DFT results

DFT (PBEsol) gives Zr2NbSb (space group Ama2) a volume per atom of 20.1 Å³/atom.
rev-vdW-DF2 gives germanium carbide (GeC) (space group Imm2) a volume per atom of 15.9 Å³/atom.
optB88-vdW predicts that NbTa2VC3 (space group R3m) has a D(E) averaged from about 0.2 eV below to about 0.2 eV above EF of 0.485 states/eV per atom.
r²SCAN+rVV10 predicts that SrBi2S4 (space group Cmcm) (remark: doubtful: it includes the strain energy of another functional's geometry) has a ΔHf of -1.07 eV per atom.
sX-LDA gives zinc germanium diphosphide (ZnGeP2) (space group Aem2) (remark: doubtful: it includes the strain energy of another functional's geometry) a relative energy E_rel (reference: I-42d ordering) of 37.00 meV atom⁻¹.
hybrid DFT (HSE06) gives Nb8Au (space group I4/mmm) (+1% biaxial strain in the (001) plane) a D(E) averaged from about 0.2 eV below to about 0.2 eV above EF of 0.710 states/eV per atom, an energy relative to the unstrained structure of 2.905 meV atom⁻¹ and an average in-plane stress (σxx + σyy)/2 (tensile > 0) of 2.518 GPa.
MACE-MPA-0 (machine-learned potential) gives Sc2Ir3In2 (space group R3m) (remark: without LO-TO splitting) a highest Γ-point phonon frequency of 207 cm-1.
hybrid DFT (HSE06) gives NaCaLuH6 (space group P-6) (+1.6% biaxial strain in the (11-20) plane) an out-of-plane strain normal to (11-20) of -0.813 %.
MACE-MPA-0 (machine-learned potential) predicts that Sr2PdAg (space group P21/m) has a G_VRH of 16.41 GPa, an aggregate Young's modulus Y (VRH) of 41.88 GPa, a Poisson's ratio (Voigt–Reuss–Hill average) of 0.276, an aggregate compressional wave velocity VP of 3.143 km s⁻¹, a transverse wave speed cT in a polycrystalline solid of 1.748 km s⁻¹ and a Debye temperature from elastic wave velocities of 186.3 K.
r²SCAN+D3(BJ) predicts that ordered AgGaS1.5Se0.5 (space group R3m) has a volume per atom of 23.4 Å³/atom.
r²SCAN+SOC gives Sr2PtAuGa12 (space group I4/mmm) a D(E) averaged from about 0.4 eV below to about 0.4 eV above EF of 0.269 states/eV per atom.
WC gives Ni8AuCoSn2 (space group P3m1) a magnetic moment per atom of 0.21 Bohr magnetons per atom.